When ferroelectric LiNbO3 in No. 161 is calculated with r2SCAN (remark: signs depend on the cell's orientation), the electro-optic tensor element r33 is 26.2 pm/V, the electro-optic tensor element r51 is 16.8 pm/V, the electro-optic tensor element r13 is 9.07 pm/V and the electro-optic tensor element r22 is 5.20 pm/V. When n-type conduction in Mg2OsH6 in No. 225 is calculated with HSE06 + SOC, the peak relaxation-time-normalized power factor at room temperature is 22 ×10¹⁰ W/(m K² s), the peak relaxation-time-normalized power factor at 600 K is 61 ×10¹⁰ W/(m K² s) and the peak relaxation-time-normalized power factor at 900 K is 110 ×10¹⁰ W/(m K² s). When RbCuO in No. 139 is calculated with r2SCAN, the phonon free energy Fph(50 K) is 40 meV atom⁻¹, the phonon free energy Fph(100 K) is 35 meV atom⁻¹, the phonon free energy Fph(200 K) is 13 meV atom⁻¹, the phonon free energy Fph(298 K) is -18 meV atom⁻¹, the phonon free energy Fph(600 K) is -153 meV atom⁻¹ and the phonon free energy Fph(1000 K) is -391 meV atom⁻¹. As measured, P (phase not stated) has a static permittivity of 4.1. We ran r2SCAN and r2SCAN+rVV10 on P in No. 164 and found that its static dielectric constant κ is 8.8.